Simulation summary

## tantalum carbide [Fm3̄m, cubic], randomly distributed substitutional S on C sites, c = 2.9/100 per lattice site, or 6% relative to C sites only
DFT-PBEsol results
d_min(S–S): 2.88 Å
shortest S–C distance: 3.01 Å
shortest S–Ta distance: 2.35 Å
d_min(C–C): 3.00 Å
shortest C–Ta distance: 2.03 Å
d_min(Ta–Ta): 2.82 Å